Computed values

Arsenic-site tin in zinc-blende aluminum arsenide (defect charge of -1) was studied in PBEsol (partly with r²SCAN force constants) + T-matrix (remark: not checked against measurements; the defect's scattering is probably a little low; a weak resonance can come from the cell's size), where its resonant phonon-scattering frequency equals 1.9 THz.
Ru on Mo's site in 3R-MoS2 in R3m was studied in hybrid DFT (HSE06), where its emission width at 300 K (electron capture at charge +1) equals 0.25 eV.
ion-pair production in the gas phase (e + PO2(OH) → PO(OH)⁺ + O⁻ + e) was studied in r²SCAN-D4//ωB97X-D3(BJ) (remark: not checked against measurements), where its thermochemical threshold energy at 0 K equals 14.28 eV.
the reactant-side complex (gas-phase protolysis, NbCl5 + HCOOH → Nb(HCOO)Cl4 + HCl) (spin multiplicity 1) was studied in ωB97X-D3(BJ), where its H-Cl distance (bond that the reaction forms) equals 2.09 Å and its H-Cl Mayer bond order (bond that the reaction forms) equals 0.14.
Within HSE06 ΔSCF on r²SCAN geometries, hafnium-site silicon next to hafnium-site silicon in baddeleyite-type hafnium dioxide (charge 0, atom: O with 1 Si at 1.68 Å and 2 Hf at 2.33 to 2.53 Å, 1.7 Å from the defect) (remark: such values missed their lab check) is found to have a core-level O 1s binding-energy shift (relative to the same site in the perfect crystal) of 0.27 eV and a core-level O 1s binding-energy shift (relative to the mean over O's sites in the perfect crystal) of 0.53 eV.
Within DFT (r2SCAN), Na on Zn's site in wurtzite ZnO in P63mc is found to have a unpaired electrons (charge 0) of 1 and a unpaired electrons (charge -1) of 0.0.
Within LAK on r²SCAN geometries, a Ga atom (bonded to 4 O at 1.83 to 1.90 Å) in low-density amorphous structure of InGaZnO4 at 4.75 grams per cubic centimetre (melt-quench model no. 8, without defects) (remark: such values missed their lab check; a learned potential made the glass) is found to have a quadrupole coupling C_Q of ⁷¹Ga of 18.3 MHz.
Within LAK on r²SCAN geometries, an O atom (bonded to 2 In and 1 Ga; 2.40 Å from the defect) at interstitial H (charge +1; as a hydroxyl; nearest metals Zn at 2.5 Å, In at 2.7 Å, In at 2.8 Å, In at 3.2 Å and In at 3.2 Å) in amorphous In-Ga-Zn oxide (In:Ga:Zn = 2:1:1) (remark: such values missed their lab check; a learned potential made the glass) is found to have a quadrupole coupling C_Q of ¹⁷O of 3.66 MHz.
AlCl3 on β-Si3N4(0001) (6.0 F/nm², 6.0 NH/nm²) (not dissociated, surface concentration 0.67E14 cm-2) was studied in rev-vdW-DF2//r²SCAN+rVV10 (remark: not checked against measurements; counts from the monomer, though the vapour can be largely dimers), where its adsorption energy (negative if bound) equals -0.89 eV.
Within HSE06 on r²SCAN geometries, S on Te's site at the coherent twin boundary on (111) in ZnTe in F-43m (a rotation twin, charge 0) (remark: not checked against measurements) is found to have a segregation energy (on the site nearest the fault plane, negative if bound) of 0.006 eV and a segregation energy (on the lowest site near the fault, negative if bound) of 0.001 eV.
Within rev-vdW-DF2 with HSE06 band edges, interstitial Zn in HfZrO4 in P-1 (an ordered alloy, with the pure elements as reservoirs) (remark: a lower state may be missing; not checked against measurements) is found to have a formation energy with Fermi level in mid gap of 1.84 eV and a most stable charge with Fermi level in mid gap of 2 e.
Within optB88-vdW//rev-vdW-DF2, atomic I adsorbed on Al/Ni-terminated NiAl(110) precovered with 4.3 I per nm² (0.94 nm² surface supercell) (remark: the same calculation in rev-vdW-DF2 missed its lab check on clean surfaces) is found to have an adsorption energy (negative if bound) of -2.33 eV and a change in adsorption energy from the clean surface (positive if weaker) of 0.35 eV.
Within rev-vdW-DF2, subsurface N interstitial at the Al-terminated RuAl(100) surface (N in its lowest-energy position at depths up to 2.15 Å, 1.4 atoms nm⁻²) is found to have a height of N above the clean surface's top atoms of -1.23 Å, a distance from N to the nearest Al of 1.86 Å, a distance from N to the nearest Ru of 2.08 Å and a Bader charge of N of -1.66 e.
Within HSE06 (partly with r²SCAN force constants) + T-matrix and Boltzmann transport, indium-site lanthanum in bixbyite indium sesquioxide (In position of site symmetry C2, charge state 0, defect density 1E20/cm³) (remark: the same calculation in r2SCAN missed its lab check) is found to have a lattice thermal conductivity at 300 K (with only the defect's mass change) of 12.7 W/(m K) and a lattice thermal conductivity at 300 K (with only the defect's force-constant change) of 11.8 W/(m K).
Within RPBE on r²SCAN+rVV10 geometries, an MFM capacitor of tetragonal (P4mm) BaTiO3 (001) with its TiC(001) top and bottom electrodes shorted (17 cation planes thick, ending in BaO, rock-salt TiC strained to fit the film, abrupt single-domain model) (remark: the same calculation in r2SCAN+rVV10 missed its lab check; the electrode is strained by up to 8.2%; carriers spilled into the film in r2SCAN+rVV10, so barriers and fields reflect a pinned band edge, not the interface; includes any change in the interface's bonding) is found to have a change in the electron barrier on polarization switching (pointing away from the electrode minus toward it) of -0.22 eV.
Within RPBE, Mn in place of Al at the Σ = 3 (112) symmetric tilt grain boundary (tilt axis [1-10]) in L1_2 Al3Sc (solute coverage of one atom per 1.64 nm²) (remark: not checked against measurements; the cut leaves faces that lie above the crystal's plain ones) is found to have a Rice-Wang change in the work of separation per solute atom (negative if embrittling) (solute at its most stable site on either fracture surface) of -0.51 eV.
Within DFT (PBEsol), Mn solute atom at the Σ3 (111) symmetric tilt grain boundary about [1-10] in fcc Rh (solute coverage of one atom per 0.75 nm²) (remark: only its sign in r2SCAN was checked against measurements) is found to have a Rice-Wang change in the work of separation per solute atom (negative if embrittling) (solute at its most stable site on either fracture surface) of 0.07 eV.
Within r²SCAN-D4//ωB97X-D3(BJ), gaseous NiCpH (name: (cyclopentadienyl)hydridonickel) (remark: not checked against measurements; the double hybrid and the other functionals disagree) is found to have a vertical electron affinity of 1.01 eV and an adiabatic electron affinity of 1.09 eV.
hexagonal La7Ir3 in #186 (crystal structure from r2SCAN) was studied in LAK + Boltzmann transport with a constant mean free path (remark: not checked against measurements), where its transverse orbital magnetoresistance Δρ/ρ (averaged over three axes, with field times mean free path at 100 T nm) equals 6.9 %, its transverse orbital magnetoresistance Δρ/ρ (averaged over three axes, with field times mean free path at 1000 T nm) equals 160 %, its longitudinal orbital magnetoresistance Δρ/ρ (averaged over three axes, with field times mean free path at 100 T nm) equals 2.5 % and its longitudinal orbital magnetoresistance Δρ/ρ (averaged over three axes, with field times mean free path at 1000 T nm) equals 33 %.
An O atom (bonded to 2 Ga and 1 Zn; 3.21 Å from the defect) at interstitial H (charge +1; as a hydroxyl; nearest metals Ga at 2.4 Å, Ga at 2.4 Å, Ga at 2.9 Å, Ga at 3.1 Å and Ga at 3.7 Å) in amorphous GaZnO_x (Ga/Zn = 1/1) was studied in HSE06 on r²SCAN geometries (remark: such values missed their lab check; a learned potential made the glass), where its quadrupole coupling C_Q of ¹⁷O equals 6.34 MHz.
A Si atom (bonded to 1 H at 1.47 Å and 3 N at 1.69 to 1.79 Å; 1.7 Å from the defect's centre; 3.6 Å into the amorphous Si3N4 from the interface) at an N dangling bond (backed by three Si) (charge -1; 5.1 Å into the amorphous Si3N4 from the interface) in a stack of Si3N4 on Si(111) was studied in HSE06 ΔSCF (remark: atoms' shifts narrowly missed their lab check; one small model of the interface; the frozen core made Si's shifts 12% too large in test molecules), where its core-level Si 2p binding-energy shift (relative to the same atom without the defect) equals -1.11 eV.
Within DFT (PBEsol), a rutile-type TiO2–ZrO2 superlattice with (001) interfaces (1 and 1 cation planes in turn, stress-free, space group Cmc21, the ideal rutile cell's axes a ≤ b, single domain at 0 K and fixed strain) (remark: the same calculation in r2SCAN+rVV10 missed its lab check; the cell is polar, so this may be a frozen ferroelectric's response; undoped rutile TiO2 comes out much too soft) is found to have a mean static permittivity of 42.3, a static permittivity normal to the layers of 42.5, a static permittivity along a of 42.2, a static permittivity along b of 42.2 and a static permittivity along c of 42.5.
Within r²SCAN+rVV10, non-polar orthorhombic (Pbcn) Hf0.75Zr0.25O2 with uncompensated vacancies on 1.56% of the O sites (unstressed, disorder represented by a single Hf24Zr8O63 quasirandom cell) (remark: not checked against measurements) is found to have a shortest edge of the pseudocubic cell of 4.953 Å, a middle edge of the pseudocubic cell of 5.179 Å and a longest edge of the pseudocubic cell of 5.653 Å.
The etch step (*Si)2(*SiF)SiF + CF2(g) → (*Si)2SiF-CF2-*SiF (CF2 inserting into the Si-Si dimer bond) on Si(100)-(2×1), with one F on each dimer atom (1.18 nm² cell) was studied in r²SCAN+rVV10, where its length of the new Si-C bond in the product (shorter of two) equals 1.94 Å and its length of the new Si-C bond in the product (longer of two) equals 1.94 Å.